DFT results

1. beta-gallium oxide (C2/m), C_O center, charge -1, spin 1/2, on the O site with 3 Ga at a mean 1.87 Å, about Cs symmetry, nucleus: Ga with 6 O at 1.94 to 2.12 Å, 3.43 Å from the atom with the most spin: DD-PBE0 on HSE06 geometries (remark: the isotropic part lacks core polarization) gallium-69 contact hyperfine constant -7.19 MHz, Ga-69 dipolar hyperfine constant A_dip (A∥ = A_iso + 2A_dip) 0.34 MHz
2. gallium nitride (GaN), (Be_Ga + Vac_N) complex, charge +1, spin 1/2, about C3v symmetry, nucleus: Ga with 3 N at 1.90 to 1.91 Å, with the most spin, mean of 3 alike: PBEsol on HSE06 geometries (remark: this charge is never the stable one; the isotropic part lacks core polarization) gallium-69 contact hyperfine constant 185 MHz, Ga-69 dipolar hyperfine constant A_dip (A∥ = A_iso + 2A_dip) 33.4 MHz